crystal	functional	remark	result
amorphous Si20Ga5S75	r²SCAN+D3	a learned potential made the glass	ΔEf -0.433 eV/atom
a-S₀.₄₉Sb₀.₂₆Ge₀.₂Se₀.₀₅	r²SCAN+rVV10	a learned potential made the glass	ρ 3.955 g/cm^3; Young's modulus 22.0 GPa; average coordination number Z 2.69; bond length (mean) 2.441 Å; energy of formation -0.185 eV/atom
amorphous Zr37La36Hf27 oxide	r²SCAN+rVV10	a learned potential made the glass	ρ 6.825 g/cm^3; Young's modulus 114 GPa; cation coordination number (mean) 6.57; bond length (mean) 2.264 Å; energy of formation -3.74 eV/atom
amorphous H50C37Si7O6 at 1.902 g/cm³	r²SCAN+rVV10	a learned potential made the glass	Young's modulus 85.8 GPa; bond length (mean) 1.623 Å; energy of formation -0.237 eV/atom; pressure 6.4 GPa